Within RPBE//r2SCAN+rVV10, the reaction Y(acac)* + F* + Hacac(g) → Y(acac)2* + HF(g) at a top Y atom (originally bonded to 8 F) on (010) facet of YF₃ (1.66 nm² surface cell) (remark: not checked against measurements; a state may be metastable) is found to have a ΔE of ligand uptake of 1.21 eV.

Dichlorobis(cyclopentadienyl)hafnium adsorbed on amorphous Ta₂O₅ with 4.7×10¹⁴ OH/cm² (10 Pa gas pressure, 1.27 nm² cell) was studied in transition-state theory on ωB97M-V//r2SCAN+rVV10 (remark: not checked against measurements; one patch of a glass that a learned potential made; the slab has a lower form), where its base-10 logarithm of the equilibrium fractional coverage of the intact adsorbate at 250 °C, without reactions equals -0.2.

Within transition-state theory on ωB97M-V//r2SCAN+rVV10, bis(ethylcyclopentadienyl)ruthenium adsorbed on a full inhibitor layer of trimethoxy(phenyl)silane (bound by SiPh(OMe)3 + H* → SiC8H11O2* + CH4O; 2.1 per nm²), less one molecule per cell, on amorphous SiO₂ with 4.1×10¹⁴ OH/cm² (10 Pa gas pressure, 1.45 nm² cell) (remark: not checked against measurements; one patch of a glass that a learned potential made; the reference layer relaxed to a lower form; the slab has a lower form; with estimated vibrations) is found to have a base-10 logarithm of the equilibrium fractional coverage of the intact adsorbate at 250 °C, without reactions of -4.6.

initially bare bixbyite In2O3(111), after adsorbing 3.4 HBr per nm² (1.78 nm² cell) was studied in r2SCAN+rVV10, where its total number of ruptured back bonds in the cell equals 0.0.